Simulation summary

periodic (001) heterostructure of alternating B1-phase MgO and BeO layers, alternating 1 and 1 cation planes, zero stress, space group P21 / DD-PBE0 on r2SCAN+rVV10 geometries (remark: not checked against measurements; the rock-salt cell is probably only metastable) / calculated E$_{gap}$ 8.21 eV
gaseous ZrF3, name: zirconium trifluoride / binary-encounter-Bethe (BEB) theory on Hartree-Fock orbitals with an ωB97M-V threshold (remark: not checked against measurements; Hartree-Fock's electronic state may differ from DFT's) / total ionization cross section at an incident electron energy of 10 eV 0.208 Å² / total ionization cross section at an incident electron energy of 12 eV 0.422 Å² / total ionization cross section at an incident electron energy of 15 eV 0.679 Å² / total ionization cross section at an incident electron energy of 20 eV 1.42 Å² / total ionization cross section at an incident electron energy of 30 eV 3.32 Å² / total ionization cross section at an incident electron energy of 50 eV 5.25 Å²
the reaction Rh(MeCp)* → Rh(cyclo[C(CH2)CHCHCHCH])* + H* on Rh(211) / harmonic transition-state theory on r2SCAN+rVV10//rev-vdW-DF2 (remark: the same calculation in rev-vdW-DF2 missed its lab check on barriers; the slab's lower magnetic state isn't used) / log₁₀ of the forward rate constant k$_{f}$ (s⁻¹) at 200 °C 8.1 / log₁₀ of the forward rate constant k$_{f}$ (s⁻¹) at 300 °C 9.0 / log₁₀ of the forward rate constant k$_{f}$ (s⁻¹) at 400 °C 9.6 / log10 of the reverse rate constant in s⁻¹ at 300 °C, per site at unit coverages 4.4
diamond-cubic Ge, ($\mathrm{O_{i}}$ + $\mathrm{Al_{Ge}}$) complex, experimental lattice constants, q = -1 / r2SCAN meta-GGA (remark: such values missed their lab check; one k-point can split like atoms by about 0.3 eV) / initial-state Ge 2p ΔBE referenced to the defect-free host (1 atom, distance to defect center 2.5 Å, algebraic minimum over 2 nonequivalent sites at that distance) -0.96 eV / initial-state Ge 2p core-level binding energy shift relative to the pristine crystal for an atom 2.5 Å from the defect center (higher value of 2 inequivalent site types at that distance) -0.61 eV / initial-state Ge 2p core-level shift (CLS) in binding energy vs. pristine bulk, mean over 2 atoms 2.9 Å from the defect centre -0.82 eV / germanium 2p initial-state chemical shift in binding energy, referenced to the perfect lattice and averaged over the 2 atoms in the lower-valued of 2 distinct sets lying 3.7 Å from the centre of the defect -0.35 eV / Ge 2p BE(defective) − BE(pristine), initial state only, 2-atom mean for the higher-valued of 2 kinds of site at 3.7 Å from the defect centre -0.22 eV / ΔE$_{B}$(Ge 2p) w.r.t. perfect bulk (initial-state approx., 1 atom, 3.9 Å from defect center) -0.23 eV
amorphous InGaZnO4 of low density (5.24 g/cm³), O atom (bonded to 3 In and 1 Zn; 3.42 Å from the defect) at an O vacancy holding one H (charge -1; as H on metal; the missing O was bonded to 1 In, 1 Ga and 1 Zn; nearest metals Ga at 1.7 Å, Zn at 1.9 Å, Zn at 2.9 Å, In at 3.2 Å and In at 3.6 Å) / r2SCAN meta-GGA (remark: not checked against measurements; a learned potential made the glass; it may ionize in a larger cell; metals trap two of the electrons, and in HSE06 such forms are almost never as stable as charge +1; without the cell's charged background, about 0.2 eV higher per unit of positive charge; with the core hole its sign may differ) / O 1s XPS binding energy shift (initial-state approximation) referenced to the mean of all O sites in the defect-free film 0.01 eV / O 1s binding energy shift in the initial-state approximation, relative to the same atom without the defect 0.02 eV
gas-phase reaction ZnClBr → ZnBr + Cl / ωB97M-V//PBE0-D3(BJ) / bond-breaking enthalpy at 298 K 427.6 kJ mol⁻¹ / reaction Gibbs energy, Δ$_{r}$G, at T = 298 K and p = 1 bar 389 kJ mol⁻¹ / reaction Gibbs energy, Δ$_{r}$G, at T = 500 K and p = 1 bar 361 kJ mol⁻¹ / reaction Gibbs energy, Δ$_{r}$G, at T = 700 K and p = 1 bar 333 kJ mol⁻¹
clean (100) surface of TiN, full inhibitor layer of thiophene (bound by thiophene → C4H3S* + ½ H2), grafting density 3.9 molecules/nm², 1.78 nm² simulation cell / r2SCAN+rVV10 (remark: its electronic state is in doubt; this layer may not form) / E$_{vac}$ − E$_{F}$ 3.71 eV
2H-WS2 (P63/mmc) with Ta on 4.17% of the W sites (7.7×10²⁰ cm⁻³), bulk layered crystal, periodic array of neutral dopants, at the undoped r2SCAN+rVV10 lattice, no spin-orbit coupling / LAK on r2SCAN+rVV10 geometries (remark: not checked against measurements) / dopant scattering strength for holes 0.67 eV from the band edge at scattering vector 0.66 Å⁻¹, as rms matrix element times cell volume 91 eV Å³
amorphous In-Ga-Zn oxide (In:Ga:Zn = 5:1:3), O atom (bonded to 2 In, 1 Ga and 1 Zn at 2.05 to 2.13 Å), defect-free, quenched sample 3 / r2SCAN with semicore states (remark: such values missed their lab check; a learned potential made the glass) / ¹⁷O NMR quadrupolar coupling parameter C_Q 2.72 MHz
low quartz (SiO$_{2}$), ($\mathrm{K_{i}}$ + $\mathrm{Mg_{Si}}$) complex, charge -1, atom: Mg with 4 O at 1.85 to 1.95 Å, part of the defect / r2SCAN ΔSCF (remark: such values missed their lab check, which had only other elements; the frozen core may make Mg's shifts 10 to 20% too large) / Mg 2p binding energy minus that of magnesium substituting for silicon in charge state -2 1.39 eV / initial-state term of ΔE$_{B}$(Mg 2p) (reference: Mg on the Si site, defect charge -2) 1.38 eV / final-state screening term in ΔE$_{B}$(Mg 2p) relative to Mg_Si(q = -2) 0.01 eV
Si(001)-(2×1) with SB steps having rebonded edges and H passivation away from the reaction site, reaction SiH2Cl* + H* → SiH2* + HCl(g) (elimination from an adsorbed fragment; the group's Cl leaves with the other site's H, and its Si atom bonds to that site) at two neighbouring rebonded atoms at a step's foot (Si-SiH2Cl and Si-H), cell cross-section 4.73 nm² parallel to the surface / r2SCAN+rVV10 (remark: not checked against measurements) / activation energy 2.84 eV / reverse reaction barrier relative to the adsorbed product state 0.96 eV
amorphous Ga2O3, O atom (bonded to 3 Ga at 1.86 to 1.89 Å) (the highest in coupling of 3 such), defect-free, quenched sample 1 / HSE06 on r2SCAN geometries (remark: such values missed their lab check; a learned potential made the glass) / ¹⁷O NMR quadrupolar coupling parameter C_Q 6.98 MHz